Relaxed structures from a DFT study of these cases:
- an O vacancy with added N near the interface of orthorhombic HfO2(100) on amorphous SiO2
- an O vacancy near the interface of orthorhombic HfO2(100) on amorphous SiO2

They can include metastable forms and reference structures, such as a clean host or a free molecule. Learned potentials proposed many of the starting structures, and made any amorphous part.

A periodic cell (Hf50NO173Si37, charge -3), relaxed in r2SCAN:
261
Lattice="11.2608 0 0 0.0512 11.2991 0 0 0 25.829" pbc="T T T"
O 11.17 10.22 0.041
O 2.872 5.982 0.111
O 9.649 7.968 0.081
O 6.728 1.012 0.191
O 9.291 1.905 0.232
O 4.932 7.563 0.184
O 0.374 6.788 0.303
O 7.248 8.772 0.263
O 4.808 4.063 0.379
O 2.463 10.899 0.39
Hf 9.089 4.095 0.89
Hf 2.394 1.853 0.968
Hf 1.095 4.998 1.025
Hf 3.565 9.278 1.095
Hf 11.227 8.576 1.216
Hf 4.586 5.79 1.276
Hf 6.836 10.567 1.316
Hf 10.436 0.667 1.436
Hf 5.868 2.765 1.369
Hf 8.149 7.302 1.55
O 8.82 10.8 1.714
O 4.209 1.573 1.781
O 10.912 3.595 1.771
O 6.527 6.091 1.773
O 1.864 8.4 1.862
O 5.216 10.041 2.346
O 7.651 3.305 2.409
O 9.007 5.448 2.449
O 0.971 1.096 2.455
O 2.027 3.377 2.456
O 3.104 5.55 2.599
O 4.169 7.816 2.626
O 9.885 7.953 2.616
O 11.019 10.224 2.668
O 6.448 0.98 2.757
O 7.434 9.029 2.826
O 0.659 6.117 2.93
O 5.233 4.039 2.97
O 2.987 10.649 3.032
O 9.767 1.638 3.131
Hf 4.577 0.466 3.595
Hf 0.243 2.866 3.613
Hf 7.09 5.213 3.603
Hf 2.401 7.298 3.591
Hf 9.254 9.737 3.683
Hf 5.726 8.429 3.924
Hf 7.893 1.853 4.012
Hf 3.424 4.061 3.998
Hf 10.128 6.331 3.997
Hf 1.255 10.86 3.984
O 3.478 1.957 4.447
O 10.286 4.207 4.521
O 5.664 6.403 4.487
O 1.235 8.755 4.484
O 8.104 11.107 4.562
O 0.505 1.31 5.023
O 5.079 10.295 4.987
O 7.251 3.586 5.067
O 2.715 5.813 5.095
O 9.493 8.151 5.077
O 1.664 3.551 5.221
O 3.908 8.059 5.218
O 6.145 1.307 5.32
O 8.467 5.771 5.268
O 10.693 10.368 5.25
O 0.133 6.527 5.718
O 6.909 8.767 5.659
O 2.465 11.057 5.722
O 9.111 2.025 5.768
O 4.594 4.219 5.752
Hf 0.068 8.605 6.235
Hf 6.822 10.858 6.239
Hf 2.297 1.818 6.258
Hf 9.068 4.055 6.29
Hf 4.527 6.321 6.254
Hf 10.318 0.642 6.598
Hf 5.836 2.887 6.641
Hf 1.329 5.139 6.628
Hf 8.09 7.403 6.573
Hf 3.653 9.635 6.558
O 6.378 6.199 7.103
O 1.914 8.507 7.107
O 4.109 1.723 7.17
O 10.902 3.961 7.167
O 8.634 10.787 7.162
O 0.832 1.142 7.584
O 9.868 7.934 7.63
O 5.387 10.207 7.605
O 7.603 3.426 7.727
O 3.116 5.652 7.69
O 8.723 5.67 7.832
O 4.268 7.947 7.824
O 10.999 10.183 7.796
O 1.992 3.38 7.917
O 6.501 1.157 7.955
O 7.499 8.53 8.319
O 9.739 1.736 8.432
O 5.22 3.932 8.437
O 0.753 6.233 8.364
O 3.066 10.761 8.379
Hf 2.502 7.42 8.849
Hf 4.712 0.651 8.913
Hf 0.194 2.89 8.934
Hf 6.898 5.2 8.891
Hf 9.199 9.715 8.855
Hf 10.14 6.407 9.146
Hf 1.215 10.788 9.134
Hf 7.896 1.925 9.333
Hf 3.388 4.046 9.349
Hf 5.679 8.675 9.252
O 1.178 8.728 9.604
O 5.655 6.565 9.688
O 10.218 4.307 9.774
O 8.231 11.218 9.948
O 3.501 1.955 9.974
O 0.634 1.234 10.093
O 9.519 8.151 10.199
O 5.199 10.451 10.171
O 2.727 5.85 10.263
O 10.663 10.35 10.334
O 7.265 3.705 10.408
O 8.346 5.958 10.377
O 3.907 8.2 10.482
O 6.147 1.464 10.61
O 1.582 3.592 10.614
O 11.11 6.495 11.018
O 6.948 8.902 10.964
O 4.619 4.293 11.066
O 2.222 10.796 11.136
O 9.109 2.202 11.162
Hf 4.418 6.41 11.443
Hf 0.154 8.575 11.411
Hf 2.161 1.56 11.489
Hf 9.029 4.272 11.453
Hf 6.687 10.917 11.633
Hf 9.947 0.399 11.656
Hf 8.205 7.539 11.806
Hf 1.256 5.432 11.894
Hf 5.89 3.042 12.082
O 6.35 6.334 12.153
N 1.824 7.93 12.234
Hf 3.214 9.345 12.302
O 10.833 4.044 12.489
O 0.272 1.51 12.594
O 8.434 11.015 12.56
O 3.453 1.054 12.947
O 3.108 5.689 12.922
O 9.86 8.16 12.869
O 10.988 10.297 12.931
O 8.759 5.791 12.965
O 5.122 10.342 13.005
O 6.078 1.244 13.107
O 1.918 3.281 13.246
O 7.459 3.773 13.22
O 4.606 7.715 13.19
Si 0.301 2.918 13.364
O 7.284 8.237 13.549
O 4.58 3.4 13.619
Si 6.093 7.199 13.561
Si 4.76 0.486 13.717
O 0.848 5.792 13.865
Si 10.321 9.256 13.982
Si 7.803 5.128 14.11
O 2.675 9.829 14.199
Si 3.177 3.503 14.362
Si 2.341 6.087 14.367
O 6.479 5.981 14.617
O 11.02 2.727 14.837
O 0.288 8.683 14.864
O 9.179 9.609 15.091
O 2.921 4.841 15.244
Si 1.867 8.88 15.194
O 2.555 7.405 15.266
O 4.737 0.627 15.365
O 2.839 2.324 15.448
O 8.702 4.961 15.454
O 0.394 0.309 15.94
Si 11.061 1.791 16.142
Si 4.079 1.784 16.316
O 9.47 7.353 16.439
O 5.047 3.097 16.505
O 9.508 1.583 16.561
Si 9.174 8.949 16.575
Si 9.388 5.761 16.686
O 1.777 9.51 16.723
O 10.794 5.031 17.048
Si 0.549 10.479 17.122
O 0.578 2.646 17.279
O 7.484 3.059 17.295
O 7.737 9.151 17.367
O 10.388 9.695 17.378
Si 6.013 3.543 17.711
O 3.656 1.367 17.842
Si 8.693 2.158 17.822
Si 11.069 3.812 18.092
O 6.055 5.122 18.109
O 8.599 5.535 18.067
O 0.784 0.048 18.471
O 8.076 0.922 18.647
O 9.722 3.084 18.677
Si 7.043 8.89 18.833
O 5.549 2.713 19.019
Si 7.301 5.778 18.953
O 5.434 9.042 19.142
O 7.275 7.353 19.219
Si 4.228 1.827 19.308
O 0.68 4.314 19.329
O 1.3 6.88 19.673
O 7.774 9.899 19.864
Si 0.331 10.934 19.95
Si 8.414 0.051 19.96
O 0.596 9.359 19.99
O 4.679 0.512 20.106
O 10.034 11.194 20.119
O 3.28 2.649 20.357
O 7.449 5.047 20.378
Si 1.16 5.423 20.372
O 3.094 8.702 20.432
Si 1.551 8.219 20.556
Si 4.704 8.766 20.592
O 2.622 5.076 20.927
O 0.996 0.459 21.117
O 7.909 0.857 21.235
O 5.075 4.33 21.167
O 5.233 7.413 21.303
Si 3.564 3.88 21.422
O 0.155 5.534 21.637
Si 4.671 0.166 21.696
Si 6.575 4.596 21.661
O 5.105 9.906 21.675
O 1.009 7.958 22.059
O 7.238 3.245 22.215
O 3.243 0.387 22.339
Si 7.207 1.654 22.419
O 5.695 1.103 22.516
Si 1.682 0.666 22.559
O 6.502 5.74 22.799
Si 0.425 6.631 22.822
Si 5.471 6.995 22.866
O 3.392 3.649 23.014
O 1.401 2.156 23.117
O 4.074 6.654 23.569
O 10.34 6.789 23.68
O 6.178 8.186 23.711
O 1.22 10.887 23.653
O 8.044 1.366 23.764
O 1.624 6.208 23.785
Si 2.513 2.849 24.142
Si 2.828 6.942 24.619
O 3.3 1.706 24.931
O 2.674 8.472 25.086
Si 5.881 8.614 25.236
Si 7.876 1.872 25.278
Si 10.129 6.453 25.288
Si 1.159 11.051 25.255
O 1.883 3.579 25.489
O 10.658 4.811 25.511
O 7.374 3.376 25.596
O 5.202 10.039 25.593
O 0.611 1.232 25.74
O 8.585 5.884 25.768

A periodic cell (Hf50NO173Si37, charge -2, net moment 1 μB), relaxed in r2SCAN:
261
Lattice="11.2608 0 0 0.0512 11.2991 0 0 0 25.829" pbc="T T T"
O 9.645 7.96 0.049
O 11.157 10.217 0.041
O 2.878 5.987 0.131
O 6.725 1.005 0.186
O 4.938 7.582 0.203
O 9.282 1.887 0.252
O 0.361 6.776 0.31
O 7.25 8.794 0.264
O 4.841 4.096 0.384
O 2.45 10.899 0.386
Hf 9.089 4.087 0.902
Hf 2.388 1.848 0.961
Hf 1.096 4.978 0.993
Hf 3.549 9.275 1.076
Hf 11.224 8.573 1.208
Hf 4.603 5.811 1.289
Hf 6.825 10.587 1.318
Hf 10.428 0.642 1.444
Hf 5.874 2.769 1.358
Hf 8.174 7.314 1.483
O 8.793 10.755 1.744
O 4.207 1.593 1.782
O 10.901 3.612 1.784
O 6.545 6.14 1.817
O 1.85 8.408 1.864
O 7.652 3.305 2.406
O 2.024 3.386 2.444
O 5.228 10.057 2.372
O 0.956 1.095 2.456
O 8.979 5.469 2.471
O 3.135 5.563 2.618
O 4.147 7.851 2.634
O 9.873 7.928 2.594
O 6.445 0.993 2.747
O 11.005 10.206 2.674
O 0.678 6.112 2.933
O 7.418 8.872 2.885
O 5.252 4.05 2.976
O 2.987 10.674 3.038
O 9.761 1.632 3.125
Hf 4.568 0.511 3.596
Hf 0.249 2.86 3.612
Hf 7.082 5.165 3.606
Hf 2.392 7.303 3.597
Hf 9.238 9.707 3.701
Hf 5.622 8.558 3.949
Hf 7.897 1.84 4.016
Hf 3.419 4.073 4.004
Hf 10.192 6.306 4.006
Hf 1.247 10.857 3.987
O 3.475 1.979 4.452
O 10.289 4.214 4.513
O 5.764 6.506 4.474
O 1.226 8.756 4.485
O 8.075 11.09 4.542
O 0.498 1.311 5.023
O 5.044 10.325 4.997
O 7.257 3.584 5.053
O 2.728 5.822 5.097
O 9.493 8.117 5.056
O 1.663 3.559 5.215
O 8.454 5.796 5.226
O 3.9 8.075 5.224
O 6.142 1.312 5.315
O 10.672 10.362 5.251
O 4.63 4.254 5.724
O 0.149 6.524 5.713
O 6.907 8.794 5.654
O 2.446 11.063 5.725
O 9.109 2.029 5.763
Hf 0.062 8.611 6.247
Hf 2.286 1.823 6.27
Hf 9.062 4.07 6.288
Hf 4.543 6.34 6.251
Hf 6.821 10.87 6.262
Hf 10.315 0.649 6.607
Hf 5.831 2.891 6.647
Hf 1.343 5.138 6.645
Hf 8.073 7.413 6.578
Hf 3.628 9.654 6.591
O 6.38 6.206 7.101
O 1.906 8.514 7.109
O 4.104 1.733 7.165
O 10.898 3.966 7.158
O 8.633 10.796 7.156
O 0.83 1.148 7.588
O 9.859 7.936 7.617
O 5.38 10.216 7.607
O 7.601 3.43 7.712
O 3.131 5.66 7.681
O 8.721 5.673 7.815
O 4.265 7.952 7.818
O 10.994 10.188 7.796
O 6.499 1.163 7.947
O 1.989 3.389 7.911
O 7.493 8.538 8.308
O 9.737 1.739 8.425
O 5.219 3.929 8.429
O 0.756 6.236 8.358
O 3.06 10.77 8.38
Hf 4.716 0.66 8.925
Hf 0.192 2.894 8.941
Hf 6.898 5.199 8.899
Hf 2.505 7.42 8.86
Hf 9.194 9.719 8.861
Hf 10.139 6.405 9.145
Hf 1.208 10.791 9.147
Hf 7.898 1.925 9.338
Hf 5.676 8.676 9.26
Hf 3.39 4.043 9.361
O 1.174 8.729 9.598
O 5.655 6.565 9.68
O 10.212 4.308 9.766
O 8.219 11.219 9.933
O 3.493 1.956 9.972
O 0.624 1.238 10.097
O 9.518 8.15 10.188
O 5.189 10.453 10.171
O 2.727 5.847 10.258
O 10.656 10.351 10.335
O 7.266 3.704 10.4
O 8.345 5.957 10.369
O 3.905 8.197 10.472
O 6.14 1.465 10.601
O 1.579 3.593 10.608
O 11.104 6.493 11.012
O 6.949 8.903 10.952
O 4.622 4.293 11.061
O 2.212 10.795 11.135
O 9.109 2.2 11.156
Hf 4.414 6.41 11.445
Hf 0.152 8.573 11.412
Hf 2.156 1.56 11.498
Hf 9.027 4.272 11.456
Hf 6.683 10.916 11.635
Hf 9.954 0.4 11.667
Hf 8.204 7.539 11.806
Hf 1.254 5.438 11.9
Hf 5.889 3.041 12.091
O 6.347 6.338 12.145
N 1.828 7.919 12.217
Hf 3.211 9.343 12.308
O 10.833 4.042 12.485
O 0.272 1.511 12.598
O 8.433 11.015 12.55
O 3.454 1.047 12.943
O 3.111 5.686 12.922
O 9.86 8.158 12.863
O 10.989 10.291 12.931
O 8.757 5.791 12.959
O 5.122 10.338 13.001
O 6.077 1.24 13.101
O 1.919 3.277 13.243
O 7.461 3.775 13.213
O 4.604 7.718 13.182
Si 0.3 2.921 13.37
O 7.282 8.242 13.537
O 4.577 3.397 13.614
Si 6.091 7.202 13.557
Si 4.761 0.481 13.719
O 0.851 5.789 13.866
Si 10.323 9.248 13.985
Si 7.805 5.129 14.111
O 2.669 9.821 14.194
Si 3.177 3.494 14.366
Si 2.346 6.079 14.373
O 6.479 5.983 14.61
O 11.021 2.726 14.841
O 0.292 8.666 14.855
O 9.181 9.601 15.09
O 2.923 4.832 15.245
Si 1.868 8.871 15.196
O 2.564 7.401 15.262
O 4.739 0.621 15.363
O 2.841 2.312 15.445
O 8.703 4.961 15.45
O 0.397 0.303 15.939
Si 11.062 1.784 16.144
Si 4.082 1.776 16.319
O 9.476 7.348 16.436
O 5.048 3.09 16.505
O 9.51 1.577 16.559
Si 9.176 8.943 16.577
Si 9.392 5.756 16.687
O 1.778 9.501 16.72
O 10.796 5.023 17.044
Si 0.552 10.473 17.122
O 0.583 2.637 17.28
O 7.486 3.055 17.29
O 7.74 9.144 17.368
O 10.392 9.69 17.376
Si 6.016 3.537 17.711
O 3.659 1.357 17.843
Si 8.694 2.154 17.819
Si 11.072 3.805 18.09
O 6.057 5.114 18.113
O 8.602 5.532 18.066
O 0.795 0.033 18.473
O 8.074 0.918 18.643
O 9.724 3.079 18.675
Si 7.049 8.886 18.836
O 5.552 2.705 19.018
Si 7.304 5.773 18.954
O 5.441 9.046 19.148
O 7.271 7.347 19.222
Si 4.231 1.819 19.307
O 0.688 4.308 19.324
O 1.303 6.879 19.67
O 7.787 9.892 19.865
Si 0.331 10.929 19.95
Si 8.417 0.049 19.955
O 0.582 9.352 20.013
O 4.679 0.508 20.113
O 10.039 11.208 20.118
O 3.285 2.644 20.357
O 7.457 5.045 20.381
Si 1.171 5.418 20.361
O 3.095 8.709 20.422
Si 1.557 8.216 20.554
Si 4.704 8.769 20.591
O 2.635 5.078 20.92
O 1.005 0.455 21.113
O 7.907 0.855 21.231
O 5.084 4.326 21.171
O 5.223 7.413 21.31
Si 3.572 3.878 21.413
O 0.173 5.519 21.635
Si 4.675 0.163 21.702
Si 6.584 4.595 21.663
O 5.103 9.902 21.685
O 1.042 7.941 22.067
O 7.245 3.245 22.227
O 3.249 0.387 22.356
Si 7.211 1.653 22.415
O 5.699 1.1 22.525
Si 1.685 0.658 22.553
O 6.506 5.742 22.802
Si 0.442 6.615 22.814
Si 5.473 6.994 22.866
O 3.395 3.647 23.009
O 1.403 2.145 23.126
O 4.082 6.651 23.589
O 10.351 6.772 23.668
O 6.177 8.187 23.72
O 1.212 10.883 23.652
O 8.052 1.359 23.762
O 1.624 6.194 23.806
Si 2.521 2.843 24.13
Si 2.831 6.932 24.624
O 3.309 1.713 24.942
O 2.674 8.463 25.1
Si 5.879 8.627 25.236
Si 1.143 11.054 25.247
Si 7.882 1.863 25.271
Si 10.137 6.436 25.266
O 1.884 3.575 25.482
O 10.656 4.793 25.502
O 7.383 3.367 25.599
O 5.2 10.05 25.609
O 0.597 1.23 25.748
O 8.589 5.871 25.763

A periodic cell (Hf50NO173Si37, charge +1), relaxed in r2SCAN:
261
Lattice="11.2608 0 0 0.0512 11.2991 0 0 0 25.829" pbc="T T T"
O 9.63 7.986 -0.002
O 11.147 10.241 0.023
O 6.697 1.088 0.139
O 2.859 6.021 0.163
O 4.918 7.656 0.226
O 9.26 1.917 0.309
O 0.321 6.766 0.325
O 7.222 8.849 0.274
O 4.84 4.138 0.427
O 2.435 10.92 0.389
Hf 2.402 1.845 0.937
Hf 9.066 4.121 0.945
Hf 1.077 4.956 0.927
Hf 3.532 9.292 1.073
Hf 11.241 8.588 1.169
Hf 6.792 10.696 1.246
Hf 4.607 5.877 1.274
Hf 10.421 0.621 1.427
Hf 5.872 2.791 1.352
Hf 8.187 7.388 1.398
O 8.746 10.705 1.748
O 4.217 1.595 1.79
O 10.859 3.693 1.839
O 6.542 6.187 1.874
O 1.842 8.416 1.881
O 7.667 3.325 2.421
O 2.016 3.399 2.435
O 5.318 10.057 2.406
O 0.942 1.099 2.451
O 9.889 7.909 2.543
O 8.85 5.592 2.575
O 6.461 1.021 2.723
O 3.225 5.571 2.659
O 4.141 7.894 2.666
O 10.997 10.197 2.662
O 0.72 6.105 2.945
O 5.29 3.98 3.047
O 7.475 8.618 3.011
O 3.013 10.678 3.032
O 9.762 1.619 3.123
Hf 4.592 0.512 3.598
Hf 0.258 2.846 3.601
Hf 7.022 5.099 3.632
Hf 2.4 7.295 3.597
Hf 9.232 9.672 3.688
Hf 7.912 1.821 4.007
Hf 3.417 4.057 4.001
Hf 10.264 6.28 3.995
Hf 5.627 8.562 3.968
Hf 1.256 10.847 3.968
O 3.483 1.956 4.477
O 10.289 4.222 4.519
O 5.799 6.494 4.495
O 1.24 8.754 4.487
O 8.053 11.06 4.523
O 0.503 1.294 5.024
O 9.523 8.081 5.032
O 5.034 10.323 5.033
O 7.258 3.568 5.059
O 2.728 5.804 5.099
O 1.666 3.533 5.215
O 8.421 5.813 5.206
O 10.655 10.352 5.231
O 6.14 1.308 5.312
O 3.94 8.049 5.292
O 4.643 4.251 5.735
O 0.159 6.512 5.72
O 6.915 8.802 5.704
O 2.437 11.04 5.74
O 9.099 2.029 5.768
Hf 0.062 8.612 6.225
Hf 2.302 1.794 6.27
Hf 9.051 4.078 6.28
Hf 4.541 6.309 6.266
Hf 6.828 10.87 6.258
Hf 10.321 0.647 6.579
Hf 1.343 5.105 6.619
Hf 8.097 7.402 6.554
Hf 3.631 9.643 6.623
Hf 5.83 2.872 6.661
O 1.898 8.499 7.092
O 4.108 1.739 7.229
O 10.879 3.95 7.157
O 6.361 6.275 7.163
O 8.636 10.799 7.161
O 0.824 1.151 7.593
O 9.863 7.939 7.616
O 7.586 3.456 7.724
O 3.117 5.659 7.663
O 5.414 10.213 7.668
O 8.711 5.679 7.825
O 10.999 10.2 7.77
O 1.982 3.386 7.922
O 6.495 1.164 7.957
O 4.201 8.009 7.965
O 0.731 6.201 8.334
O 7.535 8.544 8.332
O 9.733 1.738 8.428
O 5.226 3.987 8.43
O 3.063 10.791 8.379
Hf 2.403 7.38 8.823
Hf 9.232 9.724 8.844
Hf 0.175 2.893 8.926
Hf 6.873 5.237 8.919
Hf 4.727 0.619 8.967
Hf 1.207 10.828 9.109
Hf 10.141 6.403 9.157
Hf 5.779 8.686 9.223
Hf 7.9 1.926 9.324
Hf 3.409 4.02 9.343
O 1.1 8.748 9.535
O 5.582 6.682 9.735
O 10.249 4.329 9.811
O 8.22 11.202 9.934
O 3.521 1.945 10.006
O 0.612 1.25 10.11
O 2.731 5.79 10.234
O 9.595 8.153 10.211
O 5.045 10.346 10.314
O 10.672 10.351 10.327
O 7.265 3.7 10.392
O 8.351 5.966 10.372
O 6.141 1.418 10.583
O 1.596 3.535 10.62
O 3.368 8.185 10.709
O 6.987 8.918 10.947
O 11.259 6.536 10.991
O 4.642 4.315 11.058
O 2.183 10.827 11.085
O 9.097 2.183 11.162
Hf 0.195 8.632 11.357
Hf 2.156 1.558 11.5
Hf 9.013 4.255 11.477
Hf 4.374 6.4 11.511
Hf 6.773 10.914 11.641
Hf 9.986 0.407 11.664
Hf 1.273 5.29 11.825
Hf 8.232 7.531 11.824
N 2.269 8.013 11.815
Hf 5.9 3.048 12.07
O 6.339 6.324 12.143
Hf 3.47 9.71 12.308
O 10.838 3.997 12.501
O 0.271 1.459 12.617
O 8.496 10.983 12.571
O 9.926 8.126 12.813
O 3.527 0.766 12.876
O 3.115 5.601 12.915
O 11.066 10.222 12.873
O 8.767 5.776 12.953
O 6.156 1.267 13.079
O 1.901 3.197 13.246
O 7.449 3.784 13.2
O 4.647 7.757 13.157
O 5.328 10.323 13.15
Si 0.271 2.861 13.403
O 7.334 8.216 13.53
O 4.508 3.266 13.562
Si 6.116 7.202 13.556
O 0.869 5.924 13.719
Si 4.895 0.509 13.773
Si 10.373 9.203 13.962
Si 7.811 5.126 14.126
O 2.653 9.766 14.089
Si 2.341 6.034 14.346
Si 3.146 3.422 14.383
O 6.481 5.98 14.606
O 0.375 8.565 14.735
O 10.992 2.682 14.864
O 9.263 9.576 15.074
O 2.826 4.764 15.227
O 2.642 7.364 15.188
Si 1.918 8.82 15.156
O 4.828 0.673 15.389
O 2.843 2.23 15.443
O 8.714 4.949 15.445
O 0.403 0.274 15.94
Si 11.032 1.737 16.182
Si 4.106 1.795 16.356
O 9.508 7.328 16.389
O 4.999 3.161 16.5
O 9.482 1.519 16.584
Si 9.223 8.92 16.579
O 1.833 9.473 16.643
Si 9.41 5.745 16.688
O 10.809 4.994 17.017
Si 0.616 10.437 17.112
O 7.459 3.073 17.218
O 0.559 2.597 17.301
O 7.798 9.143 17.371
O 10.474 9.629 17.352
Si 6.013 3.593 17.691
Si 8.643 2.165 17.805
O 3.699 1.353 17.862
Si 11.053 3.789 18.091
O 6.084 5.167 18.092
O 8.624 5.551 18.069
O 0.981 11.244 18.465
O 9.68 3.093 18.646
O 7.971 0.98 18.659
Si 7.083 8.907 18.846
O 5.557 2.767 19.001
Si 7.327 5.803 18.961
O 5.468 9.053 19.144
O 7.317 7.374 19.245
Si 4.271 1.845 19.322
O 0.667 4.297 19.321
O 1.265 6.881 19.661
O 10.017 0 19.925
Si 8.431 0.095 19.927
O 7.814 9.93 19.862
Si 0.35 10.925 19.923
O 4.764 0.552 20.128
O 0.521 9.344 20.082
Si 1.153 5.416 20.348
O 3.296 2.651 20.357
O 7.46 5.061 20.383
O 3.077 8.716 20.362
Si 1.545 8.213 20.547
Si 4.687 8.773 20.564
O 2.621 5.087 20.906
O 0.997 0.457 21.103
O 5.077 4.361 21.159
O 8.014 0.869 21.259
O 5.185 7.418 21.309
Si 3.571 3.899 21.395
O 0.17 5.502 21.638
Si 4.708 0.17 21.704
Si 6.577 4.614 21.657
O 5.064 9.896 21.676
O 1.099 7.907 22.081
O 7.218 3.253 22.223
O 3.275 0.441 22.34
Si 7.254 1.66 22.406
Si 1.702 0.668 22.524
O 5.77 1.041 22.554
O 6.485 5.757 22.808
Si 0.448 6.598 22.804
Si 5.452 7.009 22.858
O 3.399 3.668 23
O 1.406 2.144 23.125
O 4.069 6.687 23.623
O 1.242 10.893 23.64
O 10.346 6.763 23.654
O 6.16 8.205 23.725
O 8.109 1.421 23.767
O 1.594 6.179 23.852
Si 2.529 2.851 24.1
Si 2.803 6.948 24.631
O 3.322 1.74 24.947
O 2.628 8.477 25.138
Si 10.13 6.436 25.239
Si 5.854 8.681 25.219
Si 1.139 11.076 25.223
Si 7.898 1.932 25.254
O 1.879 3.579 25.464
O 10.622 4.78 25.492
O 7.401 3.43 25.616
O 5.184 10.107 25.608
O 0.583 1.245 25.753
O 8.586 5.892 25.8
